Computed values

1. Ca6MoWO12 (R-3), +3% uniaxial strain along [11-20], other dimensions held: r2SCAN meta-GGA mean distance to the nearest neighbour 2.056 Å, shortest distance from W to its first shell of neighbours 1.937 Å, longest distance from W to its first shell of neighbours 1.944 Å
2. rhombohedral NiZnO2 (R3m), 90° spin-spiral state: DFT (PBEsol) mean distance to the nearest neighbour 1.939 Å
3. Zr2VN3 (Immm), +1% uniaxial strain along [100], other dimensions held: DFT (PBEsol) mean distance to the nearest neighbour 2.188 Å, shortest distance from Zr to its first shell of neighbours 2.201 Å, longest distance from Zr to its first shell of neighbours 2.278 Å
4. monoclinic AlGaPAs (Cm), using the InAlPAs cell parameters: r2SCAN meta-GGA mean distance to the nearest neighbour 2.489 Å, mean distance from the Ga site to its 4 nearest neighbours 2.503 Å
5. orthorhombic O (Cmcm): HSE06+D3 (remark: doubtful: two programs disagree under rev-vdW-DF2) mean distance to the nearest neighbour 1.207 Å
6. Ru3Si4 (C2/m), on the lattice of Ni3Si4: r2SCAN meta-GGA mean distance to the nearest neighbour 2.286 Å, mean distance from the Ru site to its first shell of neighbours 2.532 Å
7. hexagonal Ru6TiGe6 (P6/mmm), using the TiCo6Ge6 cell parameters: r2SCAN meta-GGA mean distance to the nearest neighbour 2.400 Å, mean distance from the Ru site to its 10 nearest neighbours 2.470 Å
8. monoclinic ZnAg2SiSSe3 (Cm), using the Ag2CdSiSSe3 cell parameters: DFT (PBEsol) mean distance to the nearest neighbour 2.356 Å, mean distance from the Zn site to its 4 nearest neighbours 2.531 Å